Crystal  Space group  Method  Remark  E_form [eV/atom]
Y2Zr3Zn2  R3m  PBEsol  -  -0.17
Mo2WTiSi8  #47  PBEsol  -  -0.55
CdRu2Sc3  #123  HSE06  -  -0.67
CsK2LaI6  R3  r2SCAN  -  -1.88
AlHf3N2  #71  r2SCAN  -  -0.93
MoReSn2S8  #156  optB88-vdW  -  -0.40
CuZnV2  #99  RPA@r2SCAN  -  0.07
Hf5Ti2C7  #160  WC  doubtful: it includes the strain energy of another functional's geometry  -0.32